First-principles data

The (010) surface of Ca3Pt4Ga2 (C2/m) (8.5 Å film) was studied in DFT (r2SCAN), where its computed Eg equals 0.00 eV.
Within r2SCAN+SOC, a neutral missing Ag atom (site 2 of 3) in Mg4Ag3In (P4/mmm, #123) (calculated in a cell of 64 atoms) is found to have a N(E) within ~0.4 eV of EF of 0.263 states/eV per atom.
A neutral Mo vacancy in WMoCrC3 (P3m1) (24-atom cell, from the pure elements) was studied in DFT-PBEsol, where its formation energy equals 6.07 eV.
Within DFT (LDA), CaGe3S4 (Pm, #6) (remark: doubtful: this method may have relaxed the cell to another structure than the given one) is found to have an arithmetic mean of the Voigt and Reuss shear moduli of 32.58 GPa and an E_Hill of 80.66 GPa.
Neutral antisite Mo on the Ti sublattice (site 1 of 2) in Ti2WMoS8 (Pmm2, #25) (relative to the pure elements, supercell of 24 atoms) was studied in PET-MAD-S 1.6 (machine-learned potential) (remark: doubtful: it includes the strain energy of another functional's geometry), where its formation energy equals 0.76 eV.
A neutral missing Si atom (next to 2 Hf, 2 Si and 4 Ti) in HfTi2VSi8 (P1, #1) (relative to the pure elements, supercell of 36 atoms) was studied in PET-OMAD-S (machine-learned potential), where its formation energy equals 1.01 eV.
Within HSEsol, CaCu6Sb4 (P3, #143) is found to have a N(E) within ~0.4 eV of EF of 0.306 states/eV per atom.
A Co substitutional on Pt in TiMnPtAl (F-43m, #216) (sublattice concentration 1/8) was studied in PBEsol+DMFT, where its largest screened d-shell local moment in the paramagnetic phase equals 2.268 μB and its largest equal-time local magnetic moment of any d shell equals 2.732 μB.
YPd2Sn2 (100) (P4/nmm, #129) (6.6-Å-thick slab) was studied in DFT (r2SCAN), where its N(E) within ~0.2 eV of EF equals 0.593 states/eV per atom.
NbAuSe2 (11-20) (P63/mmc, #194) (8.5-Å-thick slab) was studied in DFT (r2SCAN), where its E_vac − EF equals 4.46 eV.
Sr2AsBr (I41/amd) was studied in DFT-PBEsol, where its electron band mass equals 0.36 m0.
Ca3Zn (Cmcm, #63) was studied in optB88-vdW, where its N(E) within ~0.4 eV of EF equals 1.112 states/eV per atom.
LaCr2P2 (101) (I4/mmm, #139) (10.7-Å-thick slab) was studied in rev-vdW-DF2 (remark: doubtful), where its N(E) within ~0.2 eV of EF equals 0.778 states/eV per atom, its DOS spin polarization near EF equals 6.80 % and its largest local spin magnetic moment μ_spin equals 2.634 μB.
Within DFT (r2SCAN), HfTa3C2As2 (P3m1, #156) is found to have a lattice parameter a of 3.348 angstrom, a c-axis length of 11.96 angstrom, a theoretical density of 12.80 g/cm3, an average nearest-neighbor distance ⟨dNN⟩ of 2.343 angstrom and a separation of the closest pair of atoms of 2.229 angstrom.
Within DFT (LDA), a Ge substitutional on Ga (site 1 of 2) in GaAl3As4 (Cm, #8) (sublattice concentration 1/4) is found to have a computed E_LUMO − E_HOMO of 0.000 eV.
Within DFT-PBEsol, Y5CS5 (100) (C2/m, #12) (17.2-Å-thick slab) is found to have a N(E) within ~0.2 eV of EF of 0.231 states/eV per atom.
Within DFT (LDA), Cd6Te3S2Se (Cm, #8) is found to have an electron band mass of 0.05 m0.
The (11-20) surface of YIr2O6 (P-31m) (10.4 Å film) was studied in DFT (LDA) (remark: not the ground state; doubtful: it includes the strain energy of another functional's geometry), where its surface energy equals 1.73 J/m^2.
Pd substituting for Ti in rock-salt TiC (Fm-3m) (1 in 16) was studied in optPBE-vdW (remark: doubtful: it includes the strain energy of another functional's geometry), where its substitution energy equals 4.96 eV.
Within BLYP, Sr3SSe2 (010) (Immm, #71) (12.3-Å-thick slab) is found to have an EA of 1.86 eV.
Within DFT (r2SCAN), an O substitutional on F (site 1 of 3) in CaCuF5 (C2/c, #15) (5% O-doped) (remark: not the ground state) is found to have a lattice parameter a of 8.917 angstrom, a cell parameter along the b axis of 6.419 angstrom, a c-axis length of 7.482 angstrom, a ⟨d⟩ from the doped site to its 2 NNs of 1.926 angstrom and a ΔV/V (per-atom volumes) of 0.487 %.
A neutral missing Ga atom in Pt6AuGa (P4/mmm, #123) (calculated in a cell of 32 atoms) was studied in DFT (r2SCAN), where its mean radial displacement of the defect's first coordination shell (positive outward) equals -0.037 angstrom and its greatest distance moved by any host atom equals 0.088 angstrom.
An As substitutional on Te in Be3ZnTe4 (P-43m, #215) (sublattice concentration 1/32) was studied in DFT-PBEsol, where its substitution energy equals 1.10 eV.
Neutral antisite Y on the Ag sublattice in YAgSnTe3 (P21/m, #11) (relative to the pure elements, supercell of 24 atoms) was studied in DFT-PBEsol, where its formation energy equals -0.99 eV.